First-principles data

## SiGe:C (F-43m, N_C = 7.3×10²⁰ cm⁻³, 3.12% of Si sites), ordered alloy supercell, periodic charge-neutral doping, pristine r2SCAN lattice constants, SOC not included
r²SCAN results
remark: not checked against measurements
dopant scattering potential for electrons (rms matrix element times cell volume, between states 0.57 Å⁻¹ apart and 0.04 eV from the band edge): 4 eV Å³

## Cl on O's site in amorphous InGaZnO4 of low density (5.24 g/cm³), mean over sites, Fermi level at the conduction band minimum, against ½Cl2 and ½O2
DD-PBE0 results
remark: a learned potential made the glass; not checked against measurements
formation energy (charge +1): 2.09 eV

## Gd-substituted polar orthorhombic ZrO$_2$ with Gd on 6.25% of cation sites and 1.56% of the O sites vacant to compensate it, (001) thin film under -2% epitaxial strain, equal biaxial, one Zr$_{30}$Gd$_2$O$_{63}$ SQS supercell, single-domain, Cartesian 1 along the longest lattice vector of the polar cell, 3 along +P with fluorite as the zero of polarization
LDA results
remark: not checked against measurements; the polar phase is strongly distorted
elastic constant C11: 278 GPa
elastic constant C22: 448 GPa
elastic constant C33: 433 GPa
elastic constant C23: 174 GPa
elastic constant C13: 94 GPa
elastic constant C12: 214 GPa

## the gas-phase dissociation Mo(CO)(NH3) → Mo(CO) + NH3
r2SCAN-D4//ωB97X-D3(BJ) results
remark: not checked against measurements
bond dissociation energy at 0 K: 1.14 eV

## reaction Ni(cyclo[CCHCHCHCH])(NO)* → Ni(NO)* + cyclo[CCHCHCHCH]* on Ni-terminated δ-Ni2Si(100) (axes b < a < c)
optB88-vdW//rev-vdW-DF2 results
remark: the same calculation in rev-vdW-DF2 missed its lab check
activation barrier from the adsorbed reactant: 0.65 eV

## diffusion of the pair of substitutional Ge and a vacancy on Si sites in bulk diamond-cubic Si, charge state 0
HSE06 results
remark: not checked against measurements
migration barrier: 0.61 eV

## Ti(CH3)2Cp2 adsorbed on Si-terminated C54-TiSi2(111) precovered with 17.6 Ti per nm², 1.82 nm² cell
r2SCAN+rVV10//rev-vdW-DF2 results
remark: the same calculation in rev-vdW-DF2 missed its lab check on clean surfaces; the program warned about an electronic state; it may split as it lands
adsorption energy (negative if bound): -3.06 eV

## B in place of one Zr atom 1.1 Å below the Si-terminated ZrSi2(021) surface, axes c < a < b, B relaxes off the site
r2SCAN+rVV10 on rescaled rev-vdW-DF2 geometries results
remark: the same calculation in rev-vdW-DF2 missed its lab check on pure metals; metastable, as a structure with a displaced host atom lies over 1 eV lower
substitution energy (B taken from gaseous BH3 minus 3/2 H2, Zr returned to solid Zr): 3.87 eV

## In-Ga-Zn oxide (amorphous, 2:3:1 metal atomic ratio), Ga atom (neighbours O at 1.80, 1.85, 1.89 and 1.89 Å; nearest metal Ga at 2.91 Å; 2.92 Å from the defect) at interstitial H (charge +1; as a hydroxyl; nearest metals Ga at 2.6 Å, Zn at 2.6 Å, Ga at 2.6 Å, Ga at 2.9 Å and Ga at 3.3 Å)
HSE06 ΔSCF on r2SCAN geometries results
remark: not checked against measurements; a learned potential made the glass; without the cell's charged background, about 0.2 eV higher per unit of positive charge
core-level Ga 2p binding-energy shift (relative to its element's mean in the defect-free film): 0.55 eV

## 2H-AlN, P incorporated on the N sublattice (PN), defect charge q = 0, n$_{def}$ = 1 × 10^20 cm^-3, orientation-averaged
r2SCAN + T-matrix and Boltzmann transport results
remark: this method missed its lab check
lattice thermal conductivity at 200 K: 304 W/(m K)
lattice thermal conductivity at 400 K: 140 W/(m K)
lattice thermal conductivity at 600 K: 94.1 W/(m K)

## alpha-quartz SiO$_2$, complex formed by Hf incorporated on the Si sublattice and an O-site vacancy (HfSi–VO), total magnetization (μB): 0 for q = +2, 1 for q = +1, metastable minimum for q = +2
r2SCAN + one-dimensional multiphonon theory with HSE06 coupling results
remark: a lower electronic state was found; one charge is never the lowest (negative U); one vibration describes it poorly; other routes probably dominate; such values missed their lab check badly, and real capture can be far faster
direct multiphonon capture cross-section at 300 K (electron capture at charge +2): 4e-23 cm²

## ionization equilibrium [SbCl(OH)$_2$] + H$_2$O ⇌ H⁺ + [SbCl(OH)$_3$]⁻ in water
PBE0-D3(BJ)/SMD//B3LYP-D4 with no outer waters and a literature proton hydration energy results
remark: the same calculation in ωB97M-V/SMD missed its lab check; the method's mean absolute error on like measurements is 4.1 log units
pKa at 25 °C: 7.3

## non-polar orthorhombic (Pbcn) Hf0.5Zr0.5O2 with V on 6.25% of the cation sites and N on 3.12% of the anion sites, stress-free, one quasi-random Hf15Zr15V2O62N2 cell
r²SCAN results
remark: not checked against measurements
energy relative to the polar Pca21 phase: 24.9 meV per formula unit

## Ru(0001), with a quarter layer of O in hcp hollows (2×2), surface Ru atom (bonded to 9 Ru, and to N of the adsorbate; 1.2 Å below the adsorbate-free surface's top heavy atom) beside intact adsorbed 1,2,4-triazole, coverage 0.99 per nm²
PBEsol ΔSCF on r2SCAN+rVV10 geometries results
remark: its lab check passed, but had no case like this
core-level Ru 3d5/2 binding energy (from the Fermi level, calibrated to one measured line): 279.78 eV
core-level Ru 3d5/2 binding-energy shift (relative to the substrate's own line): -0.22 eV

## neutral S atom interacting with a neutral Ru atom in vacuum, most stable electronic state found within the spin-unrestricted approach
scalar-relativistic r2SCAN results
net number of unpaired spins (0.7 Å apart): 0.00
net number of unpaired spins (0.8 Å apart): 2
net number of unpaired spins (0.9 Å apart): 2
net number of unpaired spins (1 Å apart): 2
net number of unpaired spins (1.1 Å apart): 2
net number of unpaired spins (1.2 Å apart): 2

## B-Ta2O5 [C2/c], W on Ta's site
r²SCAN results
Bader charge of the W atom (defect charge +1): 3.17 e
Bader charge of the W atom (defect charge 0): 2.90 e
Bader charge of the W atom (defect charge -1): 2.67 e
Bader charge of the W atom (defect charge -2): 2.41 e
Bader charge of the W atom (defect charge -3): 2.26 e

## 1T-HfS2 [P-3m1], interstitial Mg, with the pure elements as reservoirs
rev-vdW-DF2 with HSE06 band edges results
remark: a lower state may be missing; not checked against measurements
formation energy with Fermi level in mid gap: -2.56 eV
most stable charge with Fermi level in mid gap: 2 e

## anatase TiO2 [I41/amd], interstitial Ga, in the lowest form on its migration path
HSE06 results
remark: not checked against measurements
lowest principal value of the elastic dipole (positive if it expands the crystal) (charge +3, Fermi level at the valence band top): 12.1 eV
middle principal value of the elastic dipole (positive if it expands the crystal) (charge +3, Fermi level at the valence band top): 17.4 eV
highest principal value of the elastic dipole (positive if it expands the crystal) (charge +3, Fermi level at the valence band top): 21.1 eV

## gaseous MoO(OH)⁺, triplet, cation of: hydroxooxomolybdenum
ωB97M-V//ωB97X-D3(BJ) results
remark: the singlet is spin-contaminated, so the true gap is probably about twice this
electronic energy of the singlet relative to the triplet: 0.34 eV

## gaseous MoCp(NO), name: (cyclopentadienyl)(nitrosyl)molybdenum
ωB97M-V//ωB97X-D3(BJ) results
remark: not checked against measurements; a ground state's spin is unsure; spin-contaminated
vertical ionization energy: 6.62 eV
adiabatic ionization energy: 6.42 eV
vertical electron affinity: 1.03 eV
adiabatic electron affinity: 1.32 eV

## Si$_4$O$_5$N$_2$/Si(001), Si dangling bond (backed by three Si, a centre of the Pb family) near the interface, at a depth of 0.9 Å in the Si from interface 1
HSE06 results
remark: one site in one model; one charge is only metastable; this method failed its lab check
transition level above valence band of Si (+1/0): -0.16 eV

## gas-phase DI channel e⁻ + BHF → 2e⁻ + BH⁺ + F
PBE0-D3(BJ)//ωB97X-D3(BJ) results
remark: not checked against measurements
thermochemical threshold energy at 0 K: 16.09 eV

## Al [No. 225], cleavage fracture on a (111) plane decorated with Ca_Al substitutional defects, Ca areal density 3.63 nm⁻², i.e. 1 per 4 in-plane primitive cells, uncharged cell, interlayer spacing 2.30 Å at the cut
r2SCAN+rVV10 on r2SCAN geometries results
remark: not checked against measurements
change in the rigid work of separation per Ca atom (from the pure crystal's): -0.36 eV
peak traction (in rigid separation, estimated at r2SCAN's peak opening): 12.1 GPa
relative change in the peak traction (from the pure crystal's, estimated at r2SCAN's peak opening): -13.7 %

## O vacancy near the amorphous SiO$_2$/amorphous InGaZnO$_4$ interface (model 2), 3.2 Å from interface 1 on the amorphous InGaZnO$_4$ side
TASK results
remark: one site in one model; shallow levels aren't counted; a nearby site is lower; a lower state of another sort isn't counted; a lower structure may be missing
stable charge with the Fermi level at the VBM of amorphous InGaZnO4: 2 e
stable charge with the Fermi level at the CBM of amorphous InGaZnO4: 0.00 e

## clean β2(2×4)-reconstructed GaAs(001), neutral Be atom on Ga's site, A = 2.55 nm² per surface cell
HSE06-D3(BJ)//r2SCAN+rVV10 results
remark: r2SCAN+rVV10 missed its lab check; a carrier lies partly on the slab's underside; its electronic state is in doubt; may include the trapping of the dopant's carrier
segregation energy from the sixth atomic layer to the second atomic layer (a fourfold site) (negative if favourable): 0.25 eV
segregation energy from the sixth atomic layer to the second atomic layer (a threefold site) (negative if favourable): -0.16 eV
segregation energy from the sixth atomic layer to the fourth atomic layer (negative if favourable): -0.23 eV

## thallium-doped silicon (Fd-3m) with a substitutional dopant concentration of 7.7×10²⁰ cm⁻³ (1.56 at.%), non-SOC calculation, ordered array of neutral impurities, host at its undoped r2SCAN lattice constants
LAK on r2SCAN geometries results
remark: not checked against measurements
Fermi level below the valence band edge (undoped host with as many holes in rigid bands): 0.254 eV
density of states at the Fermi level (undoped host with as many holes in rigid bands): 4.8e+21 per eV per cm³

## surface step TiBr$_2$* + H* ⟶ TiBr* + HBr* on Al$_3$Ti(110) terminated by Al
harmonic transition-state theory on r2SCAN+rVV10//rev-vdW-DF2 results
remark: the same calculation in rev-vdW-DF2 missed its lab check on barriers; the program warned about an electronic state
log10 of the backward rate constant in s⁻¹ (300 °C, per site at unit coverages): 11.3

## zinc-blende SiGe, B at an interstitial site (B$_{i}$), an ordered alloy, charge 0, spin 1/2, about Cs symmetry, nucleus: Si with 1 B at 1.96 Å and 3 Ge at 2.38 to 2.47 Å, 2.92 Å from the atom with the most spin
DD-PBE0 on HSE06 geometries results
remark: this charge is never the stable one
net spin on the atom (in its Voronoi cell): 0.019 electrons

## Pt [Fm-3m], Zn on Pt's site at the 1/2⟨110⟩ 60° dislocation, Burgers vector 1/2⟨110⟩, line along ⟨110⟩, glide plane (111), one defect per 8.3 Å of line
PBEsol results
distance from Zn to its nearest atom (at the core): 2.65 Å
Löwdin charge of Zn (at the core): 1.01 e
distance of its best site from the core's centre: 4.3 Å
excess Voronoi volume of its best site in the clean core: -1.1 %

## diamond-cubic Ge [No. 227], substitutional Ca (CaGe), -2 charge state, Ca relaxes to an interstitial-like position next to the vacated site
r²SCAN results
displacement of Ca from the lattice site: 1.05 Å

## ZrB2 [P6/mmm], W on Zr's site
r²SCAN results
remark: not checked against measurements; may not be converged with the cell's size
solution energy (against bulk W and bulk Zr): 2.94 eV

## In-Ga-O in the amorphous phase (In:Ga at. ratio 3:1), O atom (bonded to 2 In and 1 Ga; 3.28 Å from the defect) at interstitial H (charge +1; as a hydroxyl; nearest metals In at 2.6 Å, In at 2.7 Å, In at 2.8 Å, Ga at 2.9 Å and In at 3.5 Å)
r²SCAN results
remark: such values missed their lab check; a learned potential made the glass
quadrupole coupling C_Q of ¹⁷O: 5.64 MHz
field-gradient asymmetry η: 0.20